Calculated properties

* substitutional S on Mo sites at the MoSi2(110)/TiN(111) interface (tetragonal MoSi2, N-terminated TiN), one solute atom per 0.71 nm², matched at 4:9 surface cells, rotated by 0.1°, TiN strained by 0.9% and 0.6%: RPBE (remark: the same calculation in r2SCAN missed its lab check; an idealized interface, with no sites tried inside the TiN; the fracture surfaces are metastable; a lower, rearranged form isn't counted) ΔW_sep per solute atom (Rice-Wang), solute on the MoSi2 fracture surface, negative for embrittlement -3.21 eV
* Mg solute at the Σ13 (431)/[-111] symmetrical tilt grain boundary of bcc Mo, one solute atom per 1.01 nm²: RPBE (remark: only its sign in r2SCAN was checked against measurements) free-surface minus interface segregation energy per solute atom (Rice-Wang, negative = embrittling), with the most stable site on either fracture surface -1.20 eV
* Mo at the coincidence interface of Ru(0001) with two sheets of graphene, one solute atom per 0.82 nm², matched at 13:16 surface cells, rotated by 13.9°, graphene strained by -1% and -1%: r2SCAN+rVV10 (remark: the same calculation in r2SCAN missed its lab check; an idealized interface, with no sites tried inside the graphene) W_sep(with solute) − W_sep(clean) per solute atom (Rice-Wang, solute on the graphene fracture surface) 7.07 eV, change in the work of separation per area (solute on the graphene fracture surface) 1.38 J/m²
* Co at the Σ5 (310)[001] symmetric tilt grain boundary in bcc Nb, one solute atom per 0.86 nm²: RPBE (remark: only its sign in r2SCAN was checked against measurements; the two sides sheared, so it depends on the coverage) free-surface minus interface segregation energy per solute atom (Rice-Wang, negative = embrittling), with the most stable site on either fracture surface 0.73 eV